DFT results

At the HSE06 ΔSCF on r²SCAN+rVV10 geometries level, a Cl atom (bonded to Al, and to Hf of the surface; accepting an H bond from O) of intact adsorbed AlMeCl2 on hydroxylated (-111) surface of monoclinic HfO2 with 2.3 terminal and 2.3 bridging OH groups per nm² (coverage = 0.76/nm2) (remark: not checked against measurements; a bond of the surface opens) shows a core-level Cl 2p3/2 binding-energy shift (relative to Cl bonded to Al in gaseous AlMeCl2) of -1.70 eV.